First-principles data

Within transition-state theory with Eckart tunneling on ωB97M-V//ωB97X-D3(BJ), the gas-phase reaction CoCp(CO)2 + Si(NH2)4 → Co(NHSi(NH2)3)(CO)2 + CpH (second reactant: a molecular model of an amino group; surface modeled: silicon nitride) (remark: not checked against measurements; another of the model's groups binds in the highest saddle, which may lie too low; needs a change of spin, so may be far slower) is found to have a log10 k (k in cm³ molecule⁻¹ s⁻¹, 100 °C, triplet path, high-pressure limit) of -31.7, a log10 k (k in cm³ molecule⁻¹ s⁻¹, 200 °C, triplet path, high-pressure limit) of -28.0, a log10 k (k in cm³ molecule⁻¹ s⁻¹, 300 °C, triplet path, high-pressure limit) of -25.5 and a log10 k (k in cm³ molecule⁻¹ s⁻¹, 400 °C, triplet path, high-pressure limit) of -23.8.
An In atom (bonded to 6 O; 3.02 Å from the defect) at interstitial H (charge -1; as H on metal; nearest metals Zn at 1.7 Å, In at 2.3 Å, In at 2.4 Å, In at 2.5 Å and In at 3.0 Å) in amorphous oxide with a metal composition of In:Ga:Zn = 4:1:1 was studied in DFT (r2SCAN) (remark: such values missed their lab check, which had only other elements; a learned potential made the glass; usually not the lowest form at this charge; includes a lasting rearrangement of the glass; the sign means little, as η is near 1), where its QCC C_Q for In-115 equals -115 MHz and its quadrupolar asymmetry parameter η$_Q$ equals 0.92.
An In atom (bonded to 4 O; to 5 O without the defect; 2.45 Å from the defect) at an O vacancy holding one H (charge +1; as H on metal; the missing O was bonded to 2 In and 2 Zn; nearest metals Zn at 1.8 Å, Zn at 2.3 Å, In at 2.5 Å, In at 2.6 Å and Zn at 2.8 Å) in a-In-Zn-O (cation ratio In:Zn = 1:3) was studied in LAK on r2SCAN geometries (remark: such values missed their lab check, which had only other elements; a learned potential made the glass), where its QCC C_Q for In-115 equals -152 MHz.
Within rev-vdW-DF2 on r2SCAN+rVV10 geometries, one Ni atom on a substrate-free 1T-TiS$_2$ single layer with an isolated S vacancy in the upper atomic plane of S (remark: not checked against measurements) is found to have a top-to-bottom penetration barrier (E$_b$) from the as-landed adsorbed state of 1.15 eV and a bottom-to-top penetration barrier (E$_b$) from the as-landed adsorbed state of 1.66 eV.